## Ir(C$_2$H$_4$)(acac)(ads) → Ir(C$_2$H$_4$)(ads) + acac(ads) on Ir(100), acac: acetylacetonate
optB88-vdW//rev-vdW-DF2 results
remark: the same calculation in rev-vdW-DF2 missed its lab check; the saddle is mainly another motion than the bond's breaking
activation barrier from the adsorbed reactant: 0.24 eV

## the reaction HCOOH* → CHOH* + O* on Ru(0001) precovered with 1.3 dmpd per nm², 1.59 nm² cell, dmpd: 2,4-dimethylpentadienyl
r²SCAN+rVV10//rev-vdW-DF2 results
remark: the same calculation in rev-vdW-DF2 missed its lab check on clean surfaces' barriers
activation barrier from the adsorbed reactant: 0.61 eV

## the reaction HCl* → Cl* + H* on Al/Cu-terminated η2-CuAl(001) (axes b < c < a)
r²SCAN+rVV10//rev-vdW-DF2 results
remark: the same calculation in rev-vdW-DF2 missed its lab check
activation barrier from the adsorbed reactant: 0.04 eV
energy of the transition state relative to the gas-phase reactant: -0.30 eV

## reaction Si2H6* → 2 SiH3* on Si-terminated IrSi(011) (axes b < a < c) precovered with 7.6 Si per nm², cell cross-section 1.57 nm^2
optB88-vdW//rev-vdW-DF2 results
remark: the same calculation in rev-vdW-DF2 missed its lab check on clean surfaces' barriers
activation barrier from the adsorbed reactant: 0.81 eV
reverse activation barrier from the separately adsorbed products: 1.87 eV
energy of the transition state relative to the gas-phase reactant: 0.30 eV

## Rh(CH$_2$CHCHCH$_2$)(ads) → Rh(ads) + CH$_2$CHCHCH$_2$(ads) on Rh(100)
optB88-vdW//rev-vdW-DF2 results
remark: the same calculation in rev-vdW-DF2 missed its lab check
activation barrier from the adsorbed reactant: 0.29 eV

## the reaction Mo(N(CH3)2)4* → Mo(N(CH3)2)3* + N(CH3)2* on Mo(110) precovered with 5.7 CH3 per nm², 1.75 nm² cell
rev-vdW-DF2 results
remark: this method missed its lab check on clean surfaces' barriers
activation barrier from the adsorbed reactant: 0.51 eV
energy of the transition state less that on the clean surface, both relative to the gas: 3.83 eV

## CH$_2$CHCHC* → CHCHCHC* + H* on Al/Cu-terminated θ-CuAl$_2$(101)
rev-vdW-DF2 results
remark: this method missed its lab check; the surface itself rearranges
activation barrier from the adsorbed reactant: 1.06 eV

## reaction Ta((CH3)3CN)(HN(CH3)2)(N(CH3)2)2(NH)* → Ta((CH3)3CN)(N(CH3)2)2(NH)* + HN(CH3)2* on N-terminated ε-TaN(10-11)
rev-vdW-DF2 results
remark: this method missed its lab check; only an estimate, as no saddle converged
activation barrier from the adsorbed reactant: 0.61 eV

## reaction SiH2Cl2* → SiHCl2* + H* on Si-terminated PtSi(011) (axes b < a < c) precovered with 4.4 PF3 per nm², cell cross-section 1.58 nm^2
RPBE//rev-vdW-DF2 results
remark: the layer has a lower arrangement that the search missed; the barrier may be too high, as the path starts above the reactants' lowest state; the layer rearranges into a higher form than its reference, and a lower one may exist; the search may have missed a lower arrangement of the layer
activation barrier from the adsorbed reactant: 1.96 eV
energy of the transition state relative to the gas-phase reactant: 2.06 eV
energy of the transition state less that on the clean surface, both relative to the gas: 1.50 eV

## surface reaction C2(ad) → 2 C(ad) on the Mo$_5$Si$_3$(110) slab terminated by Si atoms
r²SCAN+rVV10//rev-vdW-DF2 results
remark: the same calculation in rev-vdW-DF2 missed its lab check
activation barrier from the adsorbed reactant: 1.85 eV

## the reaction C2H6* → 2 CH3* on Al/Ru-terminated RuAl(110)
optB88-vdW//rev-vdW-DF2 results
remark: the same calculation in rev-vdW-DF2 missed its lab check; only an estimate, as no saddle converged
activation barrier from the adsorbed reactant: 2.38 eV
energy of the transition state relative to the gas-phase reactant: 1.98 eV

## PF* → F* + P* on Co/Si-terminated CoSi$_2$(110)
r²SCAN+rVV10//rev-vdW-DF2 results
remark: the same calculation in rev-vdW-DF2 missed its lab check
activation barrier from the adsorbed reactant: 0.42 eV

## reaction Ni(EtCp)2* → Ni(cyclo[C(CHCH3)CHCHCHCH])(EtCp)* + H* on Ni/Si-terminated NiSi(010) (axes b < a < c)
rev-vdW-DF2 results
remark: this method missed its lab check
activation barrier from the adsorbed reactant: 0.80 eV
energy of the transition state relative to the gas-phase reactant: -1.59 eV

## SiH$_2$Br$_2$_ad → SiHBr$_2$_ad + H_ad on the (010) facet of ScSi terminated by both Sc and Si (axis lengths c < a < b)
optB88-vdW//rev-vdW-DF2 results
remark: the same calculation in rev-vdW-DF2 missed its lab check; an adsorbate has partly split; it probably has a faster way to split; further bonds break past the saddle; the top lies below the separated reactants or products
activation barrier from the adsorbed reactant: 0.60 eV

## dissociation of adsorbed AlClF$_2$ into AlClF* and F* on Al-terminated ZrAl$_3$(110) (D0₂₃ structure)
r²SCAN+rVV10//rev-vdW-DF2 results
remark: the same calculation in rev-vdW-DF2 missed its lab check
activation barrier from the adsorbed reactant: 0.61 eV
energy of the transition state relative to the gas-phase reactant: -1.95 eV

## Al(CH$_3$)$_2$F(ads) → Al(CH$_3$)F(ads) + CH$_3$(ads) on Pt(111)
RPBE//rev-vdW-DF2 results
remark: a bond is so stretched that an adsorbate may be little more than its pieces; further bonds break past the saddle
activation barrier from the adsorbed reactant: 0.05 eV

## splitting of surface-bound AlCl3 into surface-bound AlCl2 and Cl on the Al/Sc-terminated (111) face of Al3Sc already carrying 4.3 N(CH3)2 adsorbates per square nanometer, slab area 1.16 × 10⁻¹⁴ cm² per cell
RPBE//rev-vdW-DF2 results
remark: the layer rearranges into a higher form than its reference, and a lower one may exist; the saddle has no imaginary mode on a rigid slab; the surface itself rearranges; the reactant is unbound in this method, so this means little
activation barrier from the adsorbed reactant: 0.64 eV

## Al(acac)Cl2(a) → AlCl2(a) + acac(a) on Al-terminated Ni2Al3(10-11), acac: acetylacetonate
r²SCAN+rVV10//rev-vdW-DF2 results
remark: the same calculation in rev-vdW-DF2 missed its lab check; DFT didn't follow the whole path
activation barrier from the adsorbed reactant: 1.53 eV
energy of the transition state relative to the gas-phase reactant: -1.53 eV

## the reaction Al(CH3)2Cl* → Al(CH3)Cl* + CH3* on Al/Ni-terminated NiAl(110) precovered with 1.2 iPr-amd per nm², 1.64 nm² cell, iPr-amd: N,N'-diisopropylacetamidinate
optB88-vdW//rev-vdW-DF2 results
remark: the same calculation in rev-vdW-DF2 missed its lab check on clean surfaces' barriers; the barrier may be too high, as the path starts above the reactants' lowest state; the saddle has no imaginary mode on a rigid slab
activation barrier from the adsorbed reactant: 0.54 eV
energy of the transition state relative to the gas-phase reactant: -0.41 eV